Calculated properties

O2SnZn (P4/nmm) was studied in rev-vdW-DF2, where its mean distance to the nearest neighbour equals 2.079 Å, its lattice constant a equals 3.885 Å and its mean distance from the Zn site to its 4 nearest neighbours equals 2.020 Å.
Within LDA, Ba2FeO6Ta (P4/mmm) (under +4.5% shear between [001] and [110]) is found to have a mean distance to the nearest neighbour of 2.113 Å, a shortest distance from Ba to its first shell of neighbours of 2.660 Å and a longest distance from Ba to its first shell of neighbours of 3.007 Å.
Within PBEsol, InN4ScY2 (R3m) (under biaxial strain of +2.4% in the (11-20) plane, other dimensions fixed) is found to have a mean distance to the nearest neighbour of 2.361 Å, a shortest distance from N to its first shell of neighbours of 2.291 Å and a longest distance from N to its first shell of neighbours of 2.471 Å.
Within PBE, a sheet of Ge2S5Sb2 (in the Ge2Al2S5 lattice) is found to have a mean distance to the nearest neighbour of 2.634 Å, a height between the outermost atoms of 13.58 Å and a mean distance from the Sb site to its 6 nearest neighbours of 2.746 Å.
Ge5N8Si (Pm) (under uniaxial strain of +1% in the [010] direction, other dimensions fixed) was studied in PBEsol, where its mean distance to the nearest neighbour equals 1.813 Å, its shortest distance from N to its first shell of neighbours equals 1.741 Å and its longest distance from N to its first shell of neighbours equals 1.876 Å.
Within r2SCAN, Na2O4SiZn (Pc) (under biaxial strain of +2.4% in the (001) plane, other dimensions fixed) is found to have a mean distance to the nearest neighbour of 1.853 Å, a shortest distance from Si to its first shell of neighbours of 1.645 Å and a longest distance from Si to its first shell of neighbours of 1.653 Å.
AlAsBN (P3m1) (in the AlBNP lattice) was studied in rev-vdW-DF2, where its mean distance to the nearest neighbour equals 2.039 Å and its mean distance from the As site to its 9 nearest neighbours equals 2.675 Å.
Within PBEsol, FePtNi2 (Pmm2) (+1.5% uniaxial strain along [100], other dimensions held) is found to have a mean distance to the nearest neighbour of 2.522 Å, a shortest distance from Fe to its first shell of neighbours of 2.452 Å and a longest distance from Fe to its first shell of neighbours of 2.660 Å.
Ag4O4V (I-4) (under biaxial strain of +1% in the (100) plane, other dimensions fixed) was studied in PBEsol, where its mean distance to the nearest neighbour equals 1.963 Å, its shortest distance from Ag to its first shell of neighbours equals 2.249 Å and its longest distance from Ag to its first shell of neighbours equals 2.416 Å.
HfO4Si (I-4) (in the GeSiO4 lattice) was studied in PBE, where its mean distance to the nearest neighbour equals 1.681 Å and its mean distance from the Hf site to its 4 nearest neighbours equals 1.945 Å.
N2NbTa (P-6) (under biaxial strain of -2.4% in the (0001) plane, other dimensions fixed) was studied in PBEsol, where its mean distance to the nearest neighbour equals 2.043 Å, its shortest distance from Ta to its first shell of neighbours equals 2.002 Å and its longest distance from Ta to its first shell of neighbours equals 2.120 Å.
Mo3ReS8 (P-6m2) (under biaxial strain of +2% in the (0001) plane, other dimensions fixed) was studied in PBE+D3(BJ), where its mean distance to the nearest neighbour equals 2.408 Å, its shortest distance from S to its first shell of neighbours equals 2.390 Å and its longest distance from S to its first shell of neighbours equals 2.414 Å.
paraelectric LiO3Ta (under biaxial strain of +4.5% in the (0001) plane, other dimensions fixed) was studied in r2SCAN, where its mean distance to the nearest neighbour equals 2.043 Å, its shortest distance from Ta to its first shell of neighbours equals 2.012 Å and its longest distance from Ta to its first shell of neighbours equals 2.012 Å.
Within rev-vdW-DF2, C2GeSc4 (R3m) (in the In4C2Ge lattice) is found to have a mean distance to the nearest neighbour of 2.417 Å and a mean distance from the Sc site to its first shell of neighbours of 2.478 Å.
ZrTi2Mo2N5 (C2/m) (-3% biaxial strain in the (001) plane, other dimensions held) was studied in PBE, where its mean distance to the nearest neighbour equals 2.059 Å, its shortest distance from Mo to its first shell of neighbours equals 2.058 Å and its longest distance from Mo to its first shell of neighbours equals 2.295 Å.
Within PBEsol, Pb2S2SeZn (I-4m2) (in the Cd2ZnS2Se lattice) is found to have a mean distance to the nearest neighbour of 2.431 Å and a mean distance from the Pb site to its 4 nearest neighbours of 2.667 Å.